DFT results

rhombohedral Sr₂SbCl in #166
functional: r²SCAN
net spin moment: 0.00 μ_B/atom

ScSbS3 in Pnma
functional: r²SCAN, of the electrons alone, at long wavelengths
double refraction: 0.214
refraction index: 2.844

rhombohedral GaLaO₃ in #167, carriers: electrons
functional: HSE06 with spin-orbit coupling where it matters, over all directions
electron band mass: 0.48 mₑ

rhombohedral Bi₁₀Se₃ in #166, wavelength: 633, thickness: 10
functional: r²SCAN
solar absorptance of a flat surface: 36 %
visible light transmission (VLT) at 10 nm film thickness: 9 %
hyperbolic bandwidth: 0.00 eV
polarization contrast in reflectance at 633 nm: 5 points
average 400–700 nm optical absorption per particle volume for a small spherical nanoparticle in water: 8.3 μm² per μm³
average 700–1350 nm optical absorption per particle volume for a small spherical nanoparticle in water: 2.7 μm² per μm³

orthorhombic IrYGe in #62
functional: r²SCAN
net spin moment: 0.00 μ_B/atom

orthorhombic CuGePS in #29
functional: r²SCANh
ΔE_f: -0.31 eV/atom

hexagonal Ba₃O in #193
functional: r²SCAN
polarization contrast in reflectance at 633 nm: 6 points
⟨ε_2^inter⟩ (λ = 800–2500 nm): 10.3
average 700–1350 nm optical absorption per particle volume for a small spherical nanoparticle in water: 15.3 μm² per μm³
average 400–700 nm optical absorption per particle volume for a small spherical nanoparticle in water: 35.3 μm² per μm³

TaW7 in P4/mmm
functional: r²SCAN
cell volume per atom: 16.2 Å³/atom

rhombohedral Ti₂ZnMgO₆ in #146
functional: HSE06
remark: with a line 92% as strong at 434 cm⁻¹
frequency ω of the mode with the highest IR intensity at the HSE06 level: 531 cm⁻¹

monoclinic TeSe₄ in #9
functional: DD-r²SCANH with spin-orbit coupling
calculated E_gap: 1.00 eV
experimental value: TeSe4 (amorphous): optical gap 1.48 eV (film, 298 K, Tauc plot)

monoclinic Sn₃Ca₂O₈ in #12, (311̄) face
functional: r²SCAN
surface formation energy: 0.98 J m-2

LiFeMoO4Cl in P21/m
functional: Boltzmann equation in r²SCAN+U
average phonon linewidth-to-frequency ratio at 300 K from the Boltzmann transport equation with r2SCAN+U: 10.9 %

monoclinic Ni₂Te₃O₈ in #15
functional: r²SCAN+U
phonon mean free path at 50% cumulative lattice thermal conductivity at 300 K (BTE, r2SCAN+U): 37.4 nm
four-phonon contribution to the total scattering rate of heat-carrying phonons at 300 K (BTE, r2SCAN+U): 6.0 %

monoclinic Hf₃YN₄ in #12, (311̄) face
functional: r²SCAN
vacuum work function: 1.85 eV

monoclinic Co₂P₂O₇ in #14
functional: PBEsol+DMFT at 600 K with no U on the anions
photon energy at which an insulator's DMFT absorption coefficient reaches 5 μm⁻¹: 5.7 eV
α_DMFT(λ = 633 nm): 0.0 per μm
DMFT-calculated reflectivity R at λ = 633 nm: 8 %
calculated paramagnetic bandgap E_g in the dynamical mean-field theory optics calculation: 3.8 eV
fraction of incident solar energy absorbed by the 200 nm insulating layer in DMFT: 0.00 %

n = 3 Ruddlesden–Popper Ti₃Sr₄O₁₀
functional: r²SCAN
net spin moment: 0.00 μ_B/atom

tetragonal NbMgSc in #129
functional: r²SCAN
ΔE_f: 0.00 eV/atom

tetragonal BiNbTi₂ in #131, (001) face
functional: LDA
vacuum work function: 3.94 eV

Hf2PbC in P63/mmc, (10-10) surface
functional: r²SCAN
vacuum work function: 3.64 eV

rhombohedral TiHfCN in #160
functional: Eliashberg theory (on r²SCAN's linear response, with PBEsol's spin-orbit correction)
Sommerfeld constant from r2SCAN with any spin-orbit coupling correction included: 4.26 mJ/(mol K²)
anisotropic Eliashberg T_c (r2SCAN, with any spin-orbit correction): 2.4 K
dimensionless e-ph coupling constant: 0.48
isotropic Eliashberg T_c: 2.1 K
superconducting gap variation across the Fermi surface (r2SCAN, SOC-corrected where applicable): 48 %
r2SCAN London penetration depth λ_L in the clean limit, including any SOC correction: 39 nm

triclinic Ni₅Na₄O₁₀ in #2
functional: r²SCAN+U
cell volume per atom: 10.2 Å³/atom

tetragonal Cu₃Sr₂O₄Cl₂ in #139, (103) face
functional: r²SCAN
surface formation energy: 0.68 J m-2

rhombohedral CdAgF₃ in #161
functional: r²SCAN+rVV10
net spin moment: 0.00 μ_B/atom

orthorhombic Nb₂LaRbO₇ in #74
functional: an optimally tuned hybrid (PBE-based)
optimally tuned short-range exact-exchange fraction: 22.5 %
Wannier spread Ω of the orbital used for tuning: 1.53 Å²

monoclinic Sc₆SbSe₅ in #12, wavelength: 633, thickness: 10
functional: PBEsol, from the optical spectrum
ħω_p (Drude): 3.97 eV

rhombohedral Bi₄Te₃S₃ in #160
functional: r²SCAN
electronic dielectric permittivity ε_el (r2SCAN meta-GGA): 19.30

tetragonal CoFe₄Si in #123, (110) face
functional: r²SCAN
vacuum work function: 4.80 eV

orthorhombic TaGe in #62, (210) face
functional: r²SCAN
vacuum work function: 4.41 eV

tetragonal Ag₃SbO₄ in #91, gap: HSE06, wavelength: 589, thickness: 500
functional: r²SCAN with independent particles and HSE06's gap, where absorption reaches 1 per μm
remark: by direct transitions alone, 0.48 eV above the indirect gap
absorption onset (α = 1 μm⁻¹): 1.67 eV

orthorhombic FeMnCsF₆ in #74
functional: r²SCAN+U
maximum local magnetic moment: 4.18 μB
net magnetization: 0.00 T
magnetic energy difference ΔE = E_other − E_FM (lowest-energy other order): -75 meV per magnetic atom

tetragonal AlInZnS₄ in #82
functional: r²SCAN
maximum electromechanical coupling coefficient k_t²: 1.13 %
highest longitudinal piezoelectric charge constant: 4.1 pC/N
piezoelectric coefficient e_33 along the direction of its maximum: 0.28 C/m2
highest e31,f of a substrate-clamped film: 0.26 C/m2
largest g_33 over all crystal orientations: 53.9 mV m/N
maximum energy harvesting figure of merit e31,f²/ε: 1.0 GPa

monoclinic AuCuTe₂Se₂ in #11
functional: r²SCAN+rVV10
ΔE_f: -0.08 eV/atom